Simulation summary

PBEsol+D3(BJ) run on LaCl3 (lanthanum chloride) (space group P63/mmc, hexagonal) finished: E_f = -2.55 eV per atom; vs experiment: LaCl3 (P63/m): formation enthalpy = -1072.2 kJ/mol (298 K)
DFT (r2SCAN) run on Ga2Al3NP4 (space group R3m, rhombohedral) finished: E_f = -0.62 eV per atom
vdW-DF3-opt2 run on Rb2GeBr2I2 (space group I4/mmm, tetragonal) (remark: doubtful: it includes the strain energy of another functional's geometry) finished: E_f = -1.42 eV per atom
hybrid DFT (HSE06) run on TiMo2Se2Te4 (space group P3m1) (remark: doubtful: it includes the strain energy of another functional's geometry) finished: E_f = -0.61 eV per atom
WC run on Cr2MoCo5 (space group Cmmm, orthorhombic) (remark: doubtful: it includes the strain energy of another functional's geometry) finished: E_f = 0.06 eV per atom
DFT-PBEsol run on ScInGe (space group Cmcm, orthorhombic) finished: E_f = -0.46 eV per atom
DFT (r2SCAN) run on BaScRhO6 (space group P312, trigonal) (remark: doubtful) finished: E_f = -1.92 eV per atom
DFT (r2SCAN) run on Y5Si2O12 (space group C2/m, monoclinic) finished: E_f = -3.52 eV per atom
AM05 run on C54 RuAl2 finished: E_f = -0.68 eV per atom
rev-vdW-DF2 run on AlIn3N3As (space group Pm) finished: E_f = -0.17 eV per atom
SevenNet-0 (machine-learned potential) run on Y4SnPTe2 (space group P2/m, monoclinic) finished: E_f = -1.36 eV per atom
DFT (r2SCAN) run on ordered Mo2.5W0.5Ru2 (space group P4/mmm, tetragonal) finished: E_f = 0.25 eV per atom
BEEF-vdW run on BaSb7O9 (space group P4/mmm, tetragonal) (remark: doubtful: it includes the strain energy of another functional's geometry) finished: E_f = -1.07 eV per atom
r2SCAN+D3(BJ) run on Nb2GeSTe (space group P3m1, trigonal) finished: E_f = -0.57 eV per atom
DFT (LDA) run on In4GaB2As7 (space group Imm2, orthorhombic) (remark: doubtful: it includes the strain energy of another functional's geometry) finished: E_f = -0.01 eV per atom
hybrid DFT (HSE06) run on CdGePAs (space group P1, triclinic) finished: E_f = -0.15 eV per atom
optB88-vdW run on Ta2Nb2Ru5 (space group Immm) (remark: doubtful: it includes the strain energy of another functional's geometry) finished: E_f = -0.20 eV per atom
hybrid DFT (HSE06) run on Y4AgZn (space group P4/mmm, tetragonal) (remark: doubtful: it includes the strain energy of another functional's geometry) finished: E_f = -0.23 eV per atom
MACE-MPA-0 (machine-learned potential) run on PtPd5As (space group P4/mmm, tetragonal) finished: E_f = -0.21 eV per atom
hybrid DFT (HSE06) run on AgCdSbS4 (space group C2, monoclinic), C2 order finished: E_f = -0.10 eV per atom
vdW-DF-cx run on In2Al4PSb5 (space group P3m1) (remark: doubtful: it includes the strain energy of another functional's geometry) finished: E_f = -0.10 eV per atom
SOGGA11 run on Cu4AgAl5 (space group P4/mmm, tetragonal) finished: E_f = -0.12 eV per atom
BEEF-vdW run on Ir3AlB (space group R-3m, rhombohedral) (remark: doubtful: it includes the strain energy of another functional's geometry) finished: E_f = -0.35 eV per atom
PET-MAD-S 1.6+D3(BJ) (machine-learned potential) run on CsInZnF6 (space group P312) finished: E_f = -2.84 eV per atom
DFT-PBEsol run on SrAg2Hg6 (space group Immm, orthorhombic) finished: E_f = -0.14 eV per atom
revTPSS run on Bi2S2Se (space group Immm) (remark: doubtful: it includes the strain energy of another functional's geometry) finished: E_f = -0.34 eV per atom
SevenNet-l3i5 (machine-learned potential) run on Co3Ni3Cu (space group Cm) finished: E_f = 0.01 eV per atom
hybrid DFT (HSE06) run on RaMn2Bi2 (space group I4/mmm) (remark: not the ground state; doubtful: it includes the strain energy of another functional's geometry) finished: E_f = -0.41 eV per atom
hybrid DFT (HSE06) run on Y2SiWO8 (space group I-4) finished: E_f = -3.10 eV per atom
DFT-PBEsol run on SnGeSeTe (space group R-3m, rhombohedral), R-3m order with 12% unlike pairs finished: E_f = -0.25 eV per atom
AM05 run on Au3Ni4In2 (space group C2/m, monoclinic) (remark: doubtful: it includes the strain energy of another functional's geometry) finished: E_f = -0.09 eV per atom
DFT (LDA) run on BaCdH4F8 (space group F222, orthorhombic) (remark: doubtful: it includes the strain energy of another functional's geometry) finished: E_f = -2.47 eV per atom